According to HSE06 hybrid DFT, ordered NaBeAs$_{0.25}$P$_{0.75}$ in I4mm (at p = 9 GPa) has a theoretical E$_g$ (direct) of 2.252 eV. According to DD-PBE0, FrInS2 in C2/c has a theoretical E$_g$ (direct) of 4.232 eV. According to optB88-vdW, CdPb$_6$Se$_7$ in I4/mmm (biaxial ε$_∥$ = -0.5%, (110) plane) has a theoretical E$_g$ (direct) of 0.521 eV. According to evGW0@PBEsol, Cs6OTe2 in Fm-3m has a theoretical E$_g$ (direct) of 2.973 eV. At the vdW-DF-cx level, Bi$_3$Br$_2$ISr$_6$ in C2/m (biaxial ε$_∥$ = +1.5%, (001) plane) shows a theoretical E$_g$ (direct) of 0.799 eV. At the r2SCAN-L level, Fr3CsPt2H4 in Amm2 (-1.5% biaxial strain in the (100) plane) shows a theoretical E$_g$ (direct) of 1.548 eV. As measured, unstrained InGaO3 (β-Ga2O3 type, C2/m) has a band gap of 3.3 eV (approximate). According to HSE06 hybrid DFT, hexagonal InGaO3 in P63/mmc (-2.25% uniaxial strain along [11-20], other dimensions held) has a theoretical E$_g$ (direct) of 3.724 eV. According to HSE12, O$_6$Sb$_2$SnSr in R3 (under uniaxial strain of +4.5% in the [0001] direction, other dimensions fixed) has a theoretical E$_g$ (direct) of 4.768 eV. According to HSE06 hybrid DFT, ordered Mg$_{0.5}$Cd$_{0.25}$Zn$_{0.25}$Se in R3m has a theoretical E$_g$ (direct) of 2.289 eV. At the r2SCAN meta-GGA level, TlGa2Al3As6 in P3m1 shows a theoretical E$_g$ (direct) of 0.403 eV. According to GW (G0W0@PBE), Ba2AsP7 in P1 has a theoretical E$_g$ (direct) of 1.354 eV. According to DSH+SOC, BrCl$_3$PdTl$_2$ in Amm2 (uniaxially strained by +0.8% along [001]) has a theoretical E$_g$ (direct) of 3.862 eV. According to HISS+SOC, In2Ga5AlP8 in P3m1 has a theoretical E$_g$ (direct) of 1.845 eV. At the DD-RSH-CAM level, O$_4$Sr$_3$Zn in I-42m shows a theoretical E$_g$ (direct) of 5.210 eV. According to GGA-PBEsol, hexagonal delafossite CuO$_2$Y (uniaxially strained by -1.6% along [0001]) has a theoretical E$_g$ (direct) of 2.689 eV. According to rVV10, ordered ZnSe$_{0.75}$Te$_{0.25}$ in Pmm2 has a theoretical E$_g$ (direct) of 0.876 eV. According to GW (G0W0@HSE06), AsHHgSr in P3m1 has a theoretical E$_g$ (direct) of 1.012 eV. According to HSEsol, ordered Sc$_{0.875}$Ga$_{0.125}$N in I4/mmm (lattice fixed to that of Sc$_7$InN$_8$) has a theoretical E$_g$ (direct) of 1.120 eV. At the DFT-LDA level, MgHgCdS3 in Imm2 shows a theoretical E$_g$ (direct) of 0.854 eV. According to GGA-PBEsol, zinc-blende beryllium sulfide in F-43m (biaxial ε$_∥$ = -2%, (110) plane) has a theoretical E$_g$ (direct) of 5.295 eV. According to HSE06 hybrid DFT, monoclinic Ga2TeSSe in No. 9 has a theoretical E$_g$ (direct) of 2.671 eV. At the DFT-LDA level, tetragonal lead titanate (+4.5% biaxial strain parallel to (110), zero out-of-plane strain) shows a theoretical E$_g$ (direct) of 2.147 eV. According to HSE06 hybrid DFT, AgLiNaSb in P6$_3$mc (biaxial ε$_∥$ = +0.5%, (0001) plane) has a theoretical E$_g$ (direct) of 0.374 eV, an E$_{strained}$ − E$_{unstrained}$ of 0.183 meV atom⁻¹ and a mean biaxial stress (tension positive) of 0.430 GPa. At the DFT-LDA level, ordered GaTe$_{0.5}$S$_{0.5}$ in R3m shows a theoretical E$_g$ (direct) of 0.663 eV. At the r2SCAN meta-GGA level, LuSe$_4$Ta in P2/c shows a theoretical E$_g$ (direct) of 0.850 eV. According to HISS, S$_2$Se$_4$Sn$_2$Zr in P-3m1 has a theoretical E$_g$ (direct) of 1.926 eV. According to mBEEF, ordered BaSe$_{0.25}$Te$_{0.75}$ in Cmmm (lattice fixed to that of Pb$_4$SeTe$_3$) has a theoretical E$_g$ (direct) of 1.689 eV. According to DD-r2SCANH+SOC, PbS$_4$Te$_2$Zn$_5$ in Cm (lattice fixed to that of HgZn$_5$S$_4$Te$_2$) has a theoretical E$_g$ (direct) of 2.337 eV. At the BEEF-vdW level, ordered KAl$_{0.5}$Ga$_{0.5}$Te$_2$ in I-42m shows a theoretical E$_g$ (direct) of 1.240 eV. According to DD-r2SCANH, Ag$_2$F$_6$GaLi in Fm-3m (lattice fixed to that of K$_2$LiGaF$_6$) has a theoretical E$_g$ (direct) of 7.215 eV. At the GGA-PBEsol level, ordered TiPtGe$_{0.5}$Si$_{0.5}$ in P-4m2 (biaxial ε$_∥$ = +1.2%, (001) plane) shows a theoretical E$_g$ (direct) of 0.846 eV. At the GW (G0W0@HSE06) level, BrLaTe in P4/nmm shows a theoretical E$_g$ (direct) of 1.395 eV.